Within r2SCAN+rVV10, P63/mmc Co(10-10) on Pm-3m KMgF3(100) is found to have a smallest cross-interface atomic separation of 2.19 angstrom and an interfacial dipole energy of 1.00 eV. Within r2SCAN+rVV10, R-3c GaF3(0001) on P3121 AlPO4(0001) is found to have a smallest cross-interface atomic separation of 1.76 angstrom. Within r2SCAN+rVV10, Pnma PdSi(011) on Fm-3m NaBr(100) is found to have a smallest cross-interface atomic separation of 2.57 angstrom and an interfacial dipole energy of 1.07 eV. β-Ta$_2$N(10$\bar{1}$0) on cubic cadmium fluoride (110) was studied in r2SCAN+rVV10, where its smallest cross-interface atomic separation equals 2.10 angstrom and its interfacial dipole energy equals 0.429 eV.